[DFT-r2SCAN] ζ-Cu10Sb3: average Bader volume of Cu = 12.3 Å3, average Bader volume of Sb = 20.6 Å3
[DFT-r2SCAN] U4RuPt (#1): average Bader volume of U = 19.3 Å3, average Bader volume of Ru = 19.0 Å3, average Bader volume of Pt = 21.7 Å3
[DFT-r2SCAN] VPd5Pt5 (#1): average Bader volume of V = 9.6 Å3, average Bader volume of Pd = 14.5 Å3, average Bader volume of Pt = 16.3 Å3
[DFT-r2SCAN] Y2Ni3IrP4 (#115): average Bader volume of Y = 13.9 Å3, average Bader volume of Ni = 11.8 Å3, average Bader volume of Ir = 18.9 Å3, average Bader volume of P = 16.0 Å3
[DFT-r2SCAN] GaCrSe3 (#62): average Bader volume of Ga = 14.4 Å3, average Bader volume of Cr = 10.9 Å3, average Bader volume of Se = 31.2 Å3
[DFT-r2SCAN] Ba2Sr3Sn4 (P21/c): average Bader volume of Ba = 33.1 Å3, average Bader volume of Sr = 23.0 Å3, average Bader volume of Sn = 53.0 Å3
[DFT-r2SCAN] MnRhAl2 (#123): average Bader volume of Mn = 16.3 Å3, average Bader volume of Rh = 22.1 Å3, average Bader volume of Al = 7.6 Å3
[DFT-r2SCAN] AgGa4Bi (#12): average Bader volume of Ag = 19.9 Å3, average Bader volume of Ga = 19.1 Å3, average Bader volume of Bi = 30.6 Å3